Simulation summary

Crystal, Symmetry, Case, Theory, Remark, Result
CoCu, No. 187, "(11-20) facet, d_slab = 6.1 Å", PET-OMat-S (machine-learned potential), -, surface energy per unit area 1.97 J/m^2
Ta2W, No. 69, "(100) facet, d_slab = 6.4 Å", DFT (LDA), -, calculated E_gap 0.00 eV
ordered AlSb0.5P0.5, No. 115, -, PW91, -, electron effective mass m* 0.19 m_e
theta-TaN, No. 187, "oxygen dopant on a nitrogen site, with 5.56% oxygen", DFT-PBEsol, -, D(E) averaged from about 0.4 eV below to about 0.4 eV above EF 0.072 states/eV per atom
SnSb2Te4, -, "neutral tin monovacancy in a sheet, 28-atom supercell, elemental reference states", PBE+D3, doubtful: it includes the strain energy of another functional's geometry, formation enthalpy 1.46 eV
ordered InAs0.5Sb0.5, No. 156, "(11-20) facet, d_slab = 8.9 Å", DFT (LDA), doubtful: it includes the strain energy of another functional's geometry, surface energy per unit area 0.48 J/m^2
K2NiF4-type Sr2CrO4, -, -, DFT-PBEsol, doubtful, maximum local spin moment 1.461 μ_B
TiNbSi2, No. 65, -, WC, -, D(E) averaged from about 0.2 eV below to about 0.2 eV above EF 0.529 states/eV per atom; average Fermi velocity 4.260 10⁵ m/s
MoTe4Br, P-1, -, rVV10, -, electron effective mass m* 0.48 m_e
W2Re, No. 69, "(001) facet, d_slab = 6.6 Å", DFT-PBEsol, -, Fermi-level density of states 0.998 states/eV per atom
InBNAs, No. 160, "(11-20) facet, d_slab = 3.5 Å", DFT-PBEsol, -, valence band maximum below the vacuum level 5.17 eV
NbS2, -, "neutral sulfur monovacancy in a sheet, periodic cell with 36 atoms", revPBE, -, vacuum work function 5.64 eV